hafnium titanium vanadium nitride HfTi2V2N5 (R3m), under biaxial strain of -1.6% in the (0001) plane | DFT (PBE) | mean atomic volume: 9.5 Å³ per atom
Sc3C2Cl (P-3m1) | PET-OMAD-S (machine-learned potential) | mean atomic volume: 14.5 Å³ per atom